MACE-MPA-0 (machine-learned potential) run on BiGeTe2 [R-3m] finished: shear modulus (Hill average) = 18.88 GPa, Young's modulus (Hill average) = 49.54 GPa, elastic constant C11 = 67.24 GPa, elastic constant C12 = 20.03 GPa, elastic constant C13 = 40.49 GPa, elastic constant C33 = 63.17 GPa
PET-MAD-S 1.6 (machine-learned potential) run on KLiBe2P2 [P-3m1] finished: shear modulus (Hill average) = 43.91 GPa, Young's modulus (Hill average) = 104.7 GPa, elastic constant C11 = 176.3 GPa, elastic constant C12 = 36.81 GPa, elastic constant C13 = 13.22 GPa, elastic constant C33 = 77.96 GPa
PET-MAD-S 1.6+D3(BJ) (machine-learned potential) run on In3P2Sb [P-4m2] finished: shear modulus (Hill average) = 26.35 GPa, Young's modulus (Hill average) = 68.76 GPa, elastic constant C11 = 99.80 GPa, elastic constant C12 = 29.74 GPa, elastic constant C13 = 47.20 GPa, elastic constant C33 = 81.05 GPa
Stillinger-Weber (force field) run on CdHgZn2S4 [R3m] finished: shear modulus (Hill average) = 32.37 GPa, Young's modulus (Hill average) = 85.83 GPa, elastic constant C11 = 134.5 GPa, elastic constant C12 = 58.67 GPa, elastic constant C13 = 55.62 GPa, elastic constant C33 = 129.8 GPa